monoclinic Ni3PtSi4 in Pm, neutral antisite Si on the Ni sublattice (site 2 of 3), 32-atom supercell, referenced to the pure elements by PBEsol → defect formation energy 2.66 eV
orthorhombic W3TaSe8 in Pmm2, neutral Se vacancy defect (site 4 of 4), 24-atom supercell, referenced to the pure elements by PBE+D3(BJ) → defect formation energy 3.41 eV
TiSiN2O in P1, neutral Si-on-Ti antisite, 30-atom cell, from the pure elements by PBEsol (remark: doubtful: it includes the strain energy of another functional's geometry) → defect formation energy 0.35 eV
tetragonal PtK2Br4 in P4/mmm, neutral antisite Pt on the Br sublattice, +2.4% biaxial strain in the (001) plane of the ordered structure, 28-atom supercell, referenced to the pure elements by r2SCAN (remark: doubtful: it includes the strain energy of another functional's geometry) → defect formation energy 4.92 eV
rhombohedral SnZn2GeO6 in R3, neutral antisite Sn on the Ge sublattice, 40-atom supercell, referenced to the pure elements by SevenNet-l3i5 (machine-learned potential) → defect formation energy 0.05 eV
2H-Ge, neutral interstitial F atom, 48-atom supercell, referenced to the pure elements by SevenNet-0 (machine-learned potential) → defect formation energy -1.99 eV
GeSi3 in P3m1, neutral Si vacancy (site 6 of 12), 48-atom cell, Si-rich by PBE (remark: doubtful: it includes the strain energy of another functional's geometry) → defect formation energy 3.21 eV
ZrTa2C3 in Pmmn, neutral Ta vacancy (site 1 of 2), 24-atom cell, from the pure elements by PBE → defect formation energy 5.67 eV
CdZn2S2Se in I-4m2, neutral Cu interstitial, 30-atom cell, from the pure elements by r2SCAN → defect formation energy 2.65 eV
InGa3N4 in P63mc, neutral N interstitial, 48-atom cell, from the pure elements by r²SCAN+rVV10 (remark: doubtful: it includes the strain energy of another functional's geometry) → defect formation energy 3.57 eV
monoclinic Sn4GeS3Te2 in Cm, neutral Ge interstitial, 30-atom supercell, referenced to the pure elements by r2SCAN (remark: doubtful: it includes the strain energy of another functional's geometry) → defect formation energy 1.63 eV
trigonal Zn3MgO4 in P3m1, neutral Mg vacancy defect, 32-atom supercell, referenced to the pure elements by LDA → defect formation energy 8.72 eV
cubic Al4ZnMgO8 in F-43m, neutral O vacancy defect (next to 3 Al and 1 Mg), 28-atom supercell, referenced to the pure elements by PBEsol (remark: doubtful) → defect formation energy 6.79 eV
GaSb-I, neutral Ga vacancy defect, 32-atom supercell, Ga-rich conditions by PW91 (remark: doubtful: it includes the strain energy of another functional's geometry) → defect formation energy 2.12 eV
tetragonal Al4CuRu in P4/mmm, neutral antisite Cu on the Al sublattice, 24-atom supercell, referenced to the pure elements by optB88-vdW (remark: doubtful: it includes the strain energy of another functional's geometry) → defect formation energy 0.44 eV
C15 Zn2Hf in Fd-3m, neutral antisite Hf on the Zn sublattice, 24-atom supercell, Zn-rich conditions by r2SCAN → defect formation energy 1.58 eV
cubic FeSr2H6 in Fm-3m, neutral H vacancy defect, 36-atom supercell, referenced to the pure elements by PBE → defect formation energy 1.49 eV
Zr2GeSiO8 in Cmm2, neutral Zr vacancy (site 2 of 2), 24-atom cell, from the pure elements by r2SCAN (remark: doubtful: it includes the strain energy of another functional's geometry) → defect formation energy 16.14 eV
monoclinic Al6WTi in C2/m, neutral Al vacancy defect (next to 8 Al, 3 Ti and 1 W), 24-atom supercell, referenced to the pure elements by AM05 (remark: doubtful: it includes the strain energy of another functional's geometry) → defect formation energy 2.48 eV
Ta4GeC3 in P-43m, neutral Ta vacancy, 64-atom cell, from the pure elements by TPSS (remark: doubtful: it includes the strain energy of another functional's geometry) → defect formation energy 3.49 eV
trigonal Zn2CdMgS4 in P3m1, neutral S interstitial, (0001) biaxial strain ε = +1.5%, 32-atom cell, relative to the pure elements by PBEsol → defect formation energy 1.49 eV
cubic BiAgCs2F6 in Fm-3m, neutral antisite Ag on the Cs sublattice, 30-atom supercell, referenced to the pure elements by r2SCAN → defect formation energy 4.35 eV
hexagonal MoWS2Se2 in P-6m2, neutral Se vacancy defect, 24-atom supercell, referenced to the pure elements by MACE-MPA-0+D3(BJ) (machine-learned potential) → defect formation energy 2.60 eV
orthorhombic Ti2LaKO6 in Amm2, neutral O vacancy defect (site 2 of 3), 40-atom supercell, referenced to the pure elements by MACE-MPA-0+D3(BJ) (machine-learned potential) → defect formation energy 4.26 eV
cubic Mo2Hf in Fd-3m, neutral Hf vacancy defect, 24-atom supercell, Mo-rich conditions by PET-OMat-S (machine-learned potential) → defect formation energy 4.37 eV
LiPt6Zn in P4/mmm, neutral B interstitial, 32-atom cell, from the pure elements by PBEsol → defect formation energy 0.59 eV
tetragonal Al4CuPt in I422, neutral antisite Al on the Cu sublattice, 24-atom supercell, referenced to the pure elements by PET-OMAD-S (machine-learned potential) → defect formation energy 0.57 eV
monoclinic PtTiSe2Te2 in Pm, neutral Ti interstitial, 24-atom supercell, referenced to the pure elements by r²SCAN+rVV10 (remark: doubtful: it includes the strain energy of another functional's geometry) → defect formation energy -0.77 eV
trigonal CaH12O6Br2 in P321, neutral Br interstitial, 42-atom supercell, referenced to the pure elements by MACE-MPA-0 (machine-learned potential) → defect formation energy 0.64 eV
rhombohedral NbTaLiNaO6 in R3, neutral antisite Nb on the Na sublattice, 40-atom supercell, referenced to the pure elements by PBE (remark: doubtful: it includes the strain energy of another functional's geometry) → defect formation energy 3.05 eV
monoclinic AlGa2As3 in Cm, neutral antisite Ga on the As sublattice (next to 1 Al and 3 Ga), 30-atom supercell, referenced to the pure elements by LDA (remark: doubtful: it includes the strain energy of another functional's geometry) → defect formation energy 2.16 eV
trigonal InSc5N6 in P-3m1, neutral interstitial Li atom, 36-atom supercell, referenced to the pure elements by SevenNet-l3i5 (machine-learned potential) → defect formation energy 2.01 eV